DFT results

am-Al2O3 with a surface OH concentration of 7.2 per nm², Cl atom (bonded to Si; one of 2 alike) of intact adsorbed SiHCl3, coverage 0.90 per nm² by HSE06 ΔSCF on r2SCAN+rVV10 geometries (remark: not checked against measurements; one small patch, and a learned potential made the glass; the surface is metastable, as it has a lower form; at best metastable, as a reacted form is lower; a bond of the surface opens) => Cl 2p3/2 core-electron binding energy shift (ΔCEBE) relative to Cl bound to Si in an isolated SiHCl3 molecule -1.76 eV
pristine NiSi(010) in the Pnma setting with b as the smallest lattice parameter, Cl atom (bonded to Si of the surface) of reacted ClF3 (split into Cl (on Si) and 3 × F (on Si)), coverage 0.89 per nm² by r2SCAN ΔSCF on r2SCAN+rVV10 geometries (remark: not checked against measurements; the thin slab distorts; the surface is metastable, as it has a lower form; other products may be lower) => ΔEB(Cl 2p3/2) relative to Cl bound to 3 F in ClF3(g), with the adsorbate-free work function φ added to the Fermi-referenced EB -9.67 eV, initial-state component of the Cl 2p3/2 XPS chemical shift with respect to Cl coordinated by 3 F in gaseous ClF3, after addition of the adsorbate-free substrate's work function -6.37 eV, final-state (FS) term of the Cl 2p3/2 CLS (ref. Cl bound to 3 F in ClF3 gas, adsorbate-free surface WF added) -3.30 eV